First-principles data

r2SCAN meta-GGA predicts that KScSe₂ (space group R-3m) has a theoretical Eg of 1.8 eV.
DFT (PBEsol) gives LaCu₂Zn₃ (space group P6/mmm) a bulk elastic modulus of 97 GPa.
r2SCAN meta-GGA gives Sc₃InN₄ (space group Cmmm) a maximum first-shell N–neighbour separation r_max of 2.339 Å.
r2SCAN meta-GGA predicts that Ga₄Al₂N₃As₃ (space group P-4m2) has a ΔHf of -0.4 eV atom⁻¹.
DFT (PBEsol) predicts that Cs₄KCuO₂Se (space group P4/mmm) has a second-order elastic constant C33 of 50.61 GPa, a second-order elastic constant C44 of 5.00 GPa, a νH of 0.337, a polycrystalline longitudinal elastic wave velocity vl of 2.820 km s⁻¹, a polycrystalline shear wave velocity of 1.397 km s⁻¹ and a θD from the mean sound velocity of 145.2 K.
DFT-LDA gives CdHg₃Se₂Te₂ (space group Cmm2) a GH of 14.65 GPa, an aggregate Young's modulus Y (VRH) of 40.39 GPa, a νH of 0.378, a polycrystalline longitudinal elastic wave velocity vl of 3.089 km s⁻¹, a polycrystalline shear wave velocity of 1.367 km s⁻¹ and a θD from the mean sound velocity of 148.1 K.
SevenNet-0 (machine-learned potential) gives CaGeF₆ (space group R-3) a ΔHf of -3.0 eV atom⁻¹.
N12 predicts that RbNaZnO₂ (space group I4mm) has a ΔHf of -1.1 eV atom⁻¹.